r2SCAN on r2SCAN+rVV10 geometries run on vacuum-separated Hf0.5Zr0.5O2 (010) slab containing 6 cation planes and constructed from the non-centrosymmetric orthorhombic structure (space group Pca2_1), polar axis c, Hf and Zr in alternate planes, 2×1 cell, bare, doped with 2 Gd for Hf and 1 O vacancy per 53 Å² cell, dopants in the second cation layer (remark: the same calculation in r2SCAN+rVV10 missed its lab check; includes a move of the O vacancy to the surface; the doped film is only metastable with the dopants in the middle; includes a rearrangement of a face with the dopants in the middle) finished: seg. energy w.r.t. mid-slab (favorable if negative) = 0.083 eV per Gd